Simulation summary

optPBE-vdW run on Ba2IrZnN (P4/mmm), Cu substituting for Zn, 16.7% Cu finished: density of states within about 0.4 eV of the Fermi level = 0.537 states/eV per atom
MS-B86bl run on TiIr5 (Cmmm, No. 65), neutral iridium vacancy (site 3 of 3), 36-site supercell finished: density of states within about 0.4 eV of the Fermi level = 0.820 states/eV per atom
TM run on Pd2NiTe6 (P-31m, No. 162), neutral palladium vacancy, 27-site supercell finished: density of states within about 0.4 eV of the Fermi level = 0.522 states/eV per atom
rev-vdW-DF2 run on Pd7CuP2 (Fmmm, No. 69) finished: density of states within about 0.4 eV of the Fermi level = 0.484 states/eV per atom
DFT-HSE06 run on ordered Sc4Sn0.5Ge1.5N (Amm2, No. 38) finished: density of states within about 0.4 eV of the Fermi level = 0.573 states/eV per atom
HISS run on Pt5Pd2Zn (Pbam, No. 55), iron-for-palladium substitution, 1-in-8 replacement finished: density of states within about 0.4 eV of the Fermi level = 0.459 states/eV per atom, spin polarisation near the Fermi level = -25.62 %, net spin moment of the cell = 11.86 μB, largest spin moment on one atom = 3.862 μB
DFT-r2SCAN run on Pt3Li (R-3m, No. 166) finished: density of states within about 0.4 eV of the Fermi level = 0.554 states/eV per atom
MS1 run on Mg4LaY (F-43m, No. 216) finished: density of states within about 0.4 eV of the Fermi level = 0.962 states/eV per atom
HSE12s run on YNi5B2 (Immm, No. 71) finished: density of states within about 0.4 eV of the Fermi level = 0.350 states/eV per atom
DFT-PBEsol run on L12 Ni3Fe (Pm-3m, No. 221), antimony-for-nickel substitution, 1-in-24 replacement finished: density of states within about 0.4 eV of the Fermi level = 0.955 states/eV per atom, spin polarisation near the Fermi level = -60.99 %, net spin moment of the cell = 36.77 μB, largest spin moment on one atom = 2.908 μB
DFT-HSE06 run on La8Sn5Te (I-4, No. 82) finished: density of states within about 0.4 eV of the Fermi level = 0.650 states/eV per atom
DFT-r2SCAN run on Ti2TaGe (P4/mmm, No. 123) finished: density of states within about 0.4 eV of the Fermi level = 0.781 states/eV per atom
WC run on ordered CsZn3.5Cd0.5PAs2 (Fmm2, No. 42) finished: density of states within about 0.4 eV of the Fermi level = 0.093 states/eV per atom
DFT-PBEsol run on ordered W1.5Mo1.5Ni (P4mm, No. 99), neutral tungsten on the nickel site (next to 4 Mo and 8 W), 32-site supercell finished: density of states within about 0.4 eV of the Fermi level = 0.851 states/eV per atom
DFT-HSE06 run on Mo3CP (Cmcm, No. 63) finished: density of states within about 0.4 eV of the Fermi level = 0.519 states/eV per atom
DFT-PBEsol run on SmBiO2Br2 (P4mm, No. 99) finished: density of states within about 0.4 eV of the Fermi level = 1.175 states/eV per atom, spin polarisation near the Fermi level = 99.04 %, largest spin moment on one atom = 5.034 μB
DFT-HSE06 run on SrZnSb2 (P4/nmm), neutral Sb-on-Zn antisite, 32-atom cell (remark: doubtful) finished: density of states within about 0.4 eV of the Fermi level = 0.216 states/eV per atom
DFT-PBEsol run on K2Sc2As2O (I4/mmm, No. 139), neutral arsenic self-interstitial, 35-site supercell finished: density of states within about 0.4 eV of the Fermi level = 0.169 states/eV per atom
DFT-PBEsol run on TiCoPdGa (I-4m2, No. 119), neutral titanium on the palladium site, 32-site supercell finished: density of states within about 0.4 eV of the Fermi level = 0.592 states/eV per atom
v2-sregTM run on MoSi2-type Au2Al (I4/mmm), Mg substituting for Al, 1 in 9 finished: density of states within about 0.4 eV of the Fermi level = 0.244 states/eV per atom
BLYP run on CaPdZn2Ge (C2) finished: density of states within about 0.4 eV of the Fermi level = 0.459 states/eV per atom
SOGGA run on NbWMo2Se8 (Cm), neutral W-on-Mo antisite (site 2 of 2), 24-atom cell finished: density of states within about 0.4 eV of the Fermi level = 0.338 states/eV per atom
DFT-HSE06 run on HfMoGa6 (P4/mmm), Ta substituting for Hf, 1 in 4 finished: density of states within about 0.4 eV of the Fermi level = 0.267 states/eV per atom
DFT-r2SCAN run on MnRu4Ge3 (I4/mmm) finished: density of states within about 0.4 eV of the Fermi level = 0.438 states/eV per atom, largest spin moment on one atom = 3.482 μB